Simulation summary

crystal	symmetry	functional	result	measured
Ru3 Sb2 Ti2	No. 160	HSE	calculated minimum direct energy gap 1.41 eV	-
La1 N1	No. 129	vdW-DF-cx	formation energy per atom -1.46 eV/atom	La1 N1 (NaCl type, Fm-3m): formation enthalpy = -72 kcal/mol
Ba1 K1 P2 Si1	No. 69	GGA-PBE	average volume per atom 29.6 Å^3/atom	-
C2 Cl1 La2	No. 15	r²SCAN+rVV10	formation energy per atom -1.19 eV/atom	-
B1 F4 Sb1 Zn2	No. 19	r²SCAN+rVV10	theoretical density 3.98 g/cm^3; cohesive energy 4.01 eV/atom	-
SrMgTl2	Fm-3m	PBEsol, Reuss's bound at 300 K	PBEsol Reuss bulk modulus K_R at 300 K 32.5 GPa	-
In1 Li2 Rh1	No. 216	r²SCAN	average volume per atom 15.4 Å^3/atom	-
O4 Sr3	No. 44	r²SCAN	theoretical density 4.67 g/cm^3; energy above the convex hull of competing phases 49 meV atom⁻¹	-
Se1 Sn1	No. 36	r²SCAN+rVV10	theoretical density 6.04 g/cm^3; energy above the convex hull of competing phases 8 meV atom⁻¹; cohesive energy 3.55 eV/atom	Se1 Sn1 (Pnma): cohesive energy = 619 kJ/mol, or 3.21 eV per atom (heats of formation); Se1 Sn1 (orthorhombic, Pnma): density = 6.18 g/cm³
B2 Na1 O6 Sb1	No. 148	r²SCAN	theoretical density 4.07 g/cm^3; energy above the convex hull of competing phases -33 meV atom⁻¹; cohesive energy 5.51 eV/atom	-
NaAuSe	Cmcm	HSE	calculated minimum direct energy gap 2.80 eV	-
B2 Na1 O6 Ta1	No. 147	HSE	electronic dielectric constant 2.70; lowest optical phonon frequency at Γ 94 1/cm; max. Gamma-point phonon frequency (incl. LO/TO splitting) 1467 1/cm	-